Formula, Symmetry, System, Method, Remark, Result
Ba2LaTaO6, C2/m, -1% biaxial strain parallel to (001), DFT-PBEsol, -, strain energy 1.808 meV per atom; ⟨σ∥⟩ (tension positive) -1.738 GPa
HfTi2VO8, Pm, +2.4% [100] uniaxial strain, PET-OMat-S+D3(BJ) (machine-learned potential), -, strain energy 3.028 meV per atom; uniaxial tensile stress (negative in compression) 3.829 GPa
ordered CuIn0.5Ga0.5Se2, I-4, -1.5% biaxial strain parallel to (100), DFT-PBE, -, strain energy 2.080 meV per atom; ⟨σ∥⟩ (tension positive) -0.930 GPa
corundum-type Mg4Ta2O9, -, +2.4% biaxial strain parallel to (11-20), MACE-MPA-0 (machine-learned potential), -, strain energy 10.95 meV per atom; ⟨σ∥⟩ (tension positive) 6.315 GPa
Si5C3, Pm, +1% [100] uniaxial strain, MEAM (force field), -, strain energy 0.849 meV per atom; uniaxial tensile stress (negative in compression) 2.156 GPa
FePt2Mn, Pmmm, -2% uniaxial strain along [010], PET-OMat-S (machine-learned potential), -, strain energy 3.469 meV per atom; uniaxial tensile stress (negative in compression) -3.862 GPa
TiSn2S3Se3, P3m1, -1.5% biaxial strain parallel to (0001), PBE+D3(BJ), -, strain energy 4.808 meV per atom; ⟨σ∥⟩ (tension positive) -2.242 GPa
In2GaAsSb2, Pmn21, "[100] axis strained by +2.4%, remaining dimensions unchanged", PET-OMat-S (machine-learned potential), -, strain energy 4.287 meV per atom; uniaxial tensile stress (negative in compression) 1.752 GPa
CuAl2-type Zr2Ni, -, +1% biaxial strain parallel to (001), EAM (force field), -, strain energy 1.613 meV per atom; ⟨σ∥⟩ (tension positive) 1.433 GPa
Ti2S3O, Amm2, +0.8% uniaxial strain along [010], DFT (LDA), doubtful: it includes the strain energy of another functional's geometry, strain energy 2.171 meV per atom
NaY2ScS4, C2/m, -3% [010] uniaxial strain, PET-MAD-S 1.6 (machine-learned potential), -, strain energy 5.429 meV per atom; uniaxial tensile stress (negative in compression) -2.926 GPa
cesium lithium chromate (CsLiCrO4), F-43m, +3% biaxial (111) strain at constant perpendicular cell length, DFT-PBE, -, strain energy 8.192 meV per atom; ⟨σ∥⟩ (tension positive) 2.022 GPa
Pb3Ti2SnO9, P4mm, -1.6% biaxial strain parallel to (001), DFT-r2SCAN, -, strain energy 0.757 meV per atom; ⟨σ∥⟩ (tension positive) -0.613 GPa
wurtzite zinc oxide, -, -2% [0001] uniaxial strain, Tersoff (force field), -, strain energy 2.184 meV per atom; uniaxial tensile stress (negative in compression) -2.952 GPa
lead selenide (PbSe), -, "2D sheet, +2.4% equibiaxial in-plane strain", GFN1-xTB (tight binding), -, "strain energy 14.92 meV per atom; average in-plane stress σ2D (+ tensile, − compressive) 2.289 N/m"
In5GaN6, Cm, -0.8% uniaxial strain along [001], GFN1-xTB (tight binding), -, strain energy 0.250 meV per atom; uniaxial tensile stress (negative in compression) -0.601 GPa